Computed values

a-InGaZnO4 (cooling rate 270 K/ps), O atom (bonded to 1 In and 3 Zn; 2.96 Å from the defect) at an O vacancy (charge 0; the missing O was bonded to 1 In, 1 Ga and 2 Zn; nearest metals Zn at 1.8 Å, Ga at 1.9 Å, In at 2.0 Å, Zn at 2.5 Å and Zn at 3.7 Å) | r2SCAN (remark: such values missed their lab check; a learned potential made the glass; the sign means little, as η is near 1) | ¹⁷O NMR quadrupolar coupling parameter C_Q 1.28 MHz | asymmetry ηQ of the quadrupole coupling tensor 0.95
OH-terminated a-SiO2 (rearranged) after substitution of F for 1.4 OH per nm², 1.45 nm² cell | HSE06//r2SCAN+rVV10 (remark: one patch of a glass that a learned potential made) | vacuum level offset between the modified and unmodified surfaces (modified minus unmodified), referenced to the bulk-like region of the slab 0.39 eV